DFT results

| Crystal | Space group | System | Method | E_strained − E_unstrained [meV/atom] | ⟨σ∥⟩ (tension positive) [GPa] |
|---|---|---|---|---|---|
| Co3NiSi8 | I4/mmm | +1.5% biaxial strain in the (001) plane | GFN1-xTB (tight binding) | 2.864 | 2.133 |